According to GFN1-xTB (tight binding), Ag7Sn (Fm-3m) has a lowest zone-center optical phonon frequency (negative if imaginary) of 71.19 cm-1.